{"compound": "Li1 Rh3", "space_group": "Imm2, no. 44", "method": "r²SCAN + SOC", "remark": "not checked against measurements", "squared Drude plasma energy (along a) [eV²]": 65.0, "squared Drude plasma energy (along b) [eV²]": 23.6, "squared Drude plasma energy (along c) [eV²]": 37.7}
{"compound": "P1 Ru1 Ti1", "space_group": "P6̄2m, no. 189", "method": "RPBE", "remark": "not checked against measurements; the lattice has imaginary phonons at 295 K in one or more functionals", "squared Drude plasma energy (along a) [eV²]": 3.23, "squared Drude plasma energy (along c) [eV²]": 14.9}
{"compound": "Au2 Ca1", "space_group": "Imma, no. 74", "method": "r²SCAN", "remark": "not checked against measurements", "squared Drude plasma energy (along a) [eV²]": 35.4, "squared Drude plasma energy (along b) [eV²]": 21.2, "squared Drude plasma energy (along c) [eV²]": 29.1}